Simulation summary

At the DFT-PBE level, the (11-20) surface of indium yttrium aluminum nitride (InYAl2N4) [P3m1, #156] (5.1 Å thick layer) shows a CBM depth below vacuum of 3.38 eV.

At the DFT (LDA) level, an ultrathin sheet of AlGa5Te3Se3 (remark: doubtful) shows an IP of 5.16 eV.

According to PET-OMat-S (machine-learned potential), the (100) surface of Pd5Cu2 intermetallic [C2/m, #12] (10.9 Å thick layer) has a γ_surf of 1.52 J/m^2.

At the DFT (LDA) level, FeW intermetallic [Pm-3m, #221] shows a density of states within about 0.4 eV of the Fermi energy of 1.107 states/eV per atom, a spin polarization around the Fermi energy of 35.26 % and a largest local magnetic moment (spin contribution) of 1.522 Bohr magnetons.

According to SCAN, Ga6P3SbAs2 [Pm, #6] (remark: doubtful: it includes the strain energy of another functional's geometry) has an energy relative to the composition-weighted average of Ga2PAs and Ga2PSb in their Pm forms of 13.51 meV atom⁻¹.

According to DFT-PBE, a neutral Mn-on-Li antisite in Li2MgMn3O8 [R-3m] (28-atom cell, from the pure elements) has a defect formation energy of 1.46 eV.

According to HSE06@PBE, the (11-20) surface of CsSbF6 [R-3] (12.2 Å film) has a calculated Eg (direct) of 7.396 eV.

According to DFT-PBE, the (110) surface of YRuBi intermetallic [F-43m, #216] (11.8 Å thick layer) has a γ_surf of 0.87 J/m^2.

At the HSE06@PBE level, SnGeSi4O12 [C2] shows a calculated energy gap of 5.52 eV.

According to DFT-PBEsol, a film with its surfaces parallel to the (110) planes of manganese iron palladium silicide (MnFePdSi) (roughly 8 Å in thickness, outermost Fe sites occupied by Cr) has a net magnetization of 1.53 Bohr magnetons per atom.

According to PET-OMAD-S+D3(BJ) (machine-learned potential), a sheet of CdCl2 [R-3m] (1 layer) has an energy of cleavage of 0.28 J/m^2.

At the DFT-r2SCAN level, an ultrathin sheet of GeAsSe [Pnna, #52] (2-layer) shows a CBM depth below vacuum of 3.79 eV.

According to DFT-PBEsol, palladium nickel iridium silicide (Pd2Ni5IrSi8) [Cm, #8] has a mean atomic volume of 12.9 Å^3/atom.

According to PET-OMat-S+D3(BJ) (machine-learned potential), an ultrathin sheet of CrSiTe3 [R-3, #148] (1L) has an energy of cleavage of 0.43 J/m^2.

According to vdW-DF, the (111) surface of fluorite-type CoSi2 [Fm-3m] (15.5 Å film) has a work function φ of 5.05 eV. Measurements on CoSi2 (Fm-3m) find a work function of 4.4 eV.

According to DFT-r2SCAN, a neutral gallium-on-aluminum antisite defect (next to 2 As and 2 Sb) in Ga3Al2AsSb4 [Imm2, #44] (supercell size: 50 atoms) has a calculated widest gap in the density of states around EF of 0.653 eV and a calculated gap between the highest occupied and lowest unoccupied levels of 0.653 eV.

At the PET-OMat-S+D3(BJ) (machine-learned potential) level, Se substituting for Cl (2-fold site) in HfCl4 [P-1] (1 in 24) shows a substitution energy of 3.01 eV.

At the PET-OMat-S (machine-learned potential) level, the zinc-blende GaAs (110) surface (22.0 Å thick layer) shows a γ_surf of 0.54 J/m^2. When the (110) surface of GaAs (F-43m) is measured, the surface energy is 0.86 J/m² (zinc-blende, (110) face).

According to PW91, the fluorite-type PtAl2 (111) surface [Fm-3m, #225] (17.0 Å thick layer) has a calculated energy gap of 0.00 eV. Experiment gives bulk PtAl2 (Fm-3m) a band gap of 0 eV (a metal, no gap).

According to SevenNet-0 (machine-learned potential), the antifluorite Li2Te (311) surface (11.8 Å thick layer) has a γ_surf of 0.53 J/m^2.

At the MACE-MPA-0 (machine-learned potential) level, yttrium scandium tantalum oxide (YScTa2O8) [P1, #1] shows a B0 of 174 GPa.

According to DFT-PBE, a neutral O vacancy (next to 2 Sb and 1 Ta) in TaSbO5 [Pm] (28-atom cell) (remark: doubtful) has a calculated widest gap in the density of states around EF of 0.753 eV.

According to DFT (LDA), the L10 MnGa (110) surface [P4/mmm, #123] (3.8 Å thick layer) has a work function φ of 4.50 eV.

According to PET-OMAD-S+D3(BJ) (machine-learned potential), Sn5S3Se7 [Cm, #8] has a B0 of 42 GPa.